missing oxygen atom in an amorphous InGaZnO<sub>4</sub> network quenched at 3 K/ps, mean over sites by HISS (remark: a learned potential made the glass; leaves out levels buried in the valence band, so may be too shallow; some of its traps are shallow in r2SCAN, and may ionise in a larger cell) => filled Kohn-Sham defect level relative to the conduction band minimum (charge 0) -2.02 eV